Computed values

| formula | space group | theory | result |
|---|---|---|---|
| InMgBr₃ | Pnma | HSEsol | theoretical smallest direct gap 3.072 eV |
| ordered Hf₀.₂Zr₀.₈C | I4/mmm | HSE06 hybrid DFT | theoretical band gap 0.0 eV |